CuGa4InO8 [#216], neutral Cu on the Ga site (Cu_{Ga}), supercell of 28 atoms by DFT-HSE06 => average DOS within approximately ±0.4 eV of the Fermi level 0.109 states/eV per atom, spin polarization near the Fermi level -71.39 %, net spin magnetic moment per cell 2 Bohr magnetons, largest local magnetic moment (spin contribution) 0.743 Bohr magnetons